{"compound": "Pd3Ag", "space_group": "Pm-3m", "system": "-2.25% biaxial strain in the (001) plane, other dimensions held", "method": "r²SCAN", "near-Fermi-level density of states (DOS, window half-width ≈ 0.2 eV) [states/eV per atom]": 0.935, "E_strain [meV/atom]": 18.09, "mean in-plane stress (negative in compression) [GPa]": -8.980}
{"compound": "Hf2TaSe3Te3", "space_group": "P3m1, No. 156", "system": "biaxially strained by -4.5% in the (0001) plane", "method": "r²SCAN", "remark": "doubtful", "near-Fermi-level density of states (DOS, window half-width ≈ 0.2 eV) [states/eV per atom]": 0.410}
{"compound": "Zr4GeSi", "space_group": "I422, No. 97", "system": "biaxially strained by -1.5% in the (100) plane", "method": "HISS", "near-Fermi-level density of states (DOS, window half-width ≈ 0.2 eV) [states/eV per atom]": 0.354, "E_strain [meV/atom]": 8.058, "mean in-plane stress (negative in compression) [GPa]": -4.601}
{"compound": "TaRuCo intermetallic", "space_group": "P6_3/mmc, No. 194", "system": "uniaxial strain ∥ [0001]: -1.5%", "method": "r²SCAN", "near-Fermi-level density of states (DOS, window half-width ≈ 0.2 eV) [states/eV per atom]": 0.593, "E_strain [meV/atom]": 3.945, "applied uniaxial stress (σ > 0 for tension) [GPa]": -6.250}
{"compound": "AgNiZn2 intermetallic", "space_group": "P4/mmm, No. 123", "method": "HSE", "near-Fermi-level density of states (DOS, window half-width ≈ 0.2 eV) [states/eV per atom]": 0.364, "mean carrier speed at the Fermi energy [10⁵ m/s]": 8.215}
{"compound": "FeB2", "space_group": "Pmmn", "system": "on the lattice of RuB2", "method": "HSE", "near-Fermi-level density of states (DOS, window half-width ≈ 0.2 eV) [states/eV per atom]": 0.110}
{"compound": "D022 TaNi3", "space_group": "I4/mmm", "system": "-3.6% biaxial strain in the (001) plane", "method": "HISS", "near-Fermi-level density of states (DOS, window half-width ≈ 0.2 eV) [states/eV per atom]": 0.224, "mean carrier speed at the Fermi energy [10⁵ m/s]": 6.971, "E_strain [meV/atom]": 42.70, "mean in-plane stress (negative in compression) [GPa]": -17.51}
{"compound": "ZrMoSe3Te", "space_group": "P3m1", "system": "at 1 GPa", "method": "HSE", "near-Fermi-level density of states (DOS, window half-width ≈ 0.2 eV) [states/eV per atom]": 0.281}
{"compound": "Mg4Rh3Ir intermetallic", "space_group": "R-3m, No. 166", "method": "LDA+SOC", "near-Fermi-level density of states (DOS, window half-width ≈ 0.2 eV) [states/eV per atom]": 0.821}
{"compound": "TaW3", "space_group": "Cmcm", "method": "WC", "near-Fermi-level density of states (DOS, window half-width ≈ 0.2 eV) [states/eV per atom]": 0.372}
{"compound": "NbInSn intermetallic", "space_group": "Cmcm, No. 63", "method": "GGA-PBEsol", "near-Fermi-level density of states (DOS, window half-width ≈ 0.2 eV) [states/eV per atom]": 0.383, "G_H [GPa]": 64.07, "E_VRH [GPa]": 162.3, "Poisson's ratio (Hill)": 0.267, "polycrystalline longitudinal sound velocity [km s⁻¹]": 4.757, "transverse elastic wave velocity in the polycrystal [km s⁻¹]": 2.683}
{"compound": "MoPtAl2 intermetallic", "space_group": "P4/mmm, No. 123", "method": "HSE", "near-Fermi-level density of states (DOS, window half-width ≈ 0.2 eV) [states/eV per atom]": 0.433, "mean carrier speed at the Fermi energy [10⁵ m/s]": 3.242}